DFT results

| compound | symmetry | system | method | remark | result |
|---|---|---|---|---|---|
| TaSiC<sub>2</sub> | #160 | - | PET-OMAD-S (machine-learned potential) | - | G<sub>H</sub> 88.61 GPa; Young's modulus (Voigt–Reuss–Hill average) 232.4 GPa; elastic stiffness c11 361.1 GPa; elastic stiffness c12 112.4 GPa; elastic stiffness c13 128.6 GPa; elastic stiffness c33 387.3 GPa |
| LaSb5O12 | R-3m | +1.2% biaxial strain in the (0001) plane | PBEsol | doubtful | average electron effective mass 1.40 mₑ |
| TlIn2P3 | P3m1 | - | r2SCAN | doubtful: it includes the strain energy of another functional's geometry | formation energy per atom -0.2 eV per atom |
| ordered Sc<sub>0.25</sub>In<sub>0.25</sub>Al<sub>0.5</sub>N | #10 | - | PET-OMat-S (machine-learned potential) | - | incompressibility 198 GPa |